Compound & Space group & System & Theory & Remark & Result \\
\hline
LaCeNiO4 & I4mm & +1.5% biaxial strain in the (001) plane & DFT (PBE) & doubtful & atomic volume 13 A^3/atom \\
Li$_3$CaMnAs$_3$ & R-3, #148 & - & DFT (PBE) & - & directional harmonic mean hole mass ⟨1/m$_h$*⟩⁻¹ 0.792 m₀; highest spin moment of any atom 2.190 μ_B \\
NbTi3O8 & C2/m & +2.4% biaxial strain in the (001) plane, other dimensions held & DFT (PBEsol) & doubtful & density of states within about 0.4 eV of the Fermi energy 0.373 states/eV per atom \\
TaWMo$_2$Se$_8$ & Pmm2, #25 & under +1.12% shear between [100] and [001] & PW91 & doubtful & density of states within about 0.4 eV of the Fermi energy 0.274 states/eV per atom \\